DFT results

[r²SCAN with HSE06 band edges] MgZn3Se4 (P-43m), Zr on Mg's site, an ordered alloy, in the growth that favours it most, with chemical potentials relative to the elements of -1.49 eV for Zr and -1.28 eV for Mg (remark: not checked against measurements): formation energy E_f of the defect with charge +2 for a Fermi level at the top of the valence band = -1.54 eV, formation energy E_f of the defect with charge +1 for a Fermi level at the top of the valence band = 0.03 eV, formation energy E_f of the defect with charge 0 for a Fermi level at the top of the valence band = 2.39 eV, formation energy E_f of the defect with charge -1 for a Fermi level at the top of the valence band = 5.59 eV, E_form (E_F at midgap) = 1.09 eV
[r²SCAN with HSE06 band edges] Al7BN8 (Cm), interstitial W, an ordered alloy, in the growth that favours it most, with chemical potentials relative to the elements of 0 eV for W (remark: a lower state may be missing; not checked against measurements): formation energy E_f of the defect with charge -4 for a Fermi level at the top of the valence band = 25.12 eV, E_form (E_F at midgap) = 4.85 eV